Computed values

Cs4Au3Tl [Pmm2]
functional: r²SCAN
main component V_zz of the EFG tensor at Tl: 35.0 ×10²¹ V/m²
EFG asymmetry (Tl): 0.89

hexagonal ScTi5 [P-62m]
functional: r²SCAN
net spin moment: 0.00 μB per atom

Sr2Au3As [Fmmm]
functional: r²SCAN
width of the photon-energy range with hyperbolic dispersion: 0.12 eV
mean imaginary part of the interband dielectric function from 800 to 2500 nm: 19

tetragonal Mg8RhIn5 [I-4]
functional: r²SCAN
n(Rh 4d) per atom summed over filled states: 9.1
DOS-weighted average of E − E_F over occupied Rh 4d states: -2.12 eV
n(In 5s) per atom summed over filled states: 1.6
DOS-weighted average of E − E_F over occupied In 5s states: -5.21 eV
n(In 5p) per atom summed over filled states: 2.8
DOS-weighted average of E − E_F over occupied In 5p states: -2.50 eV

tetragonal NaHoWO4(SeO4) [I-4]
functional: r²SCAN
mean atomic volume: 12.2 Å³/atom

monoclinic Sn3(PO4)2 [C2/c]
functional: r2SCAN shifted to the HSE06 gap
static index of refraction (electronic only): 1.90
ion-clamped dielectric constant: 3.60
refractive index at 589 nm: 1.95
long-wavelength birefringence: 0.039
Δn(589 nm): 0.050
V-number: 24

monoclinic Mg2Ir2Ge [C2/c]
functional: r²SCAN
mean imaginary part of the interband dielectric function from 800 to 2500 nm: 34

tetragonal Sc4ZrRh [P4/mmm]
functional: r²SCAN
density of electronic states at ε_F: 0.99 per eV per atom

orthorhombic Ba2GaSn2 [Amm2]
functional: r²SCAN
density of electronic states at ε_F: 0.43 per eV per atom

Ni5IrSe12 [C2/m]
functional: r2SCAN+rVV10
ħω_p: 1.94 eV
RMS Fermi velocity: 3.89 ×10⁵ m/s
interconnect figure of merit ρλ: 55.5 ×10⁻¹⁶ Ω m²
minimum plasma frequency: 1.68 eV
maximum Drude plasma frequency: 2.07 eV
ρλ product along the best axis: 50.5 ×10⁻¹⁶ Ω m²

monoclinic ZrRuZn11 [C2/m]
functional: r²SCAN
spectral reflectance R(λ) at 450 nm: 52 %
spectral reflectance R(λ) at 550 nm: 55 %
spectral reflectance R(λ) at 633 nm: 57 %
spectral reflectance R(λ) at 650 nm: 57 %

hexagonal MnRhGa [P63/mmc]
functional: r²SCAN
interband ε_2 at 3 eV: 10
interband ε_2 at 5 eV: 8.1

monoclinic Ta2RhTe6 [C2/m]
functional: r2SCAN+rVV10
spectral reflectance R(λ) at 450 nm: 36 %
spectral reflectance R(λ) at 550 nm: 38 %
spectral reflectance R(λ) at 633 nm: 40 %
spectral reflectance R(λ) at 650 nm: 40 %

MgNi2AsO6 [P1]
functional: r2SCAN+U
mean atomic volume: 9.6 Å³/atom

Hf3Pt5 [P4/mmm]
functional: r²SCAN
formation energy: -1.17 eV/atom

tetragonal ordered ZrIn0.8Al0.2 [P4/mmm]
functional: r²SCAN
remark: metallic, and in good metals electrons carry most of the heat
bulk modulus divided by modulus of rigidity: 1.79
longitudinal speed of sound: 4.93 km s⁻¹
shear-wave speed c_s: 2.79 km s⁻¹
Debye-averaged speed of sound: 3.10 km s⁻¹
Debye temperature: 333 K
lower limit of lattice thermal conductivity: 0.76 W m-1 K-1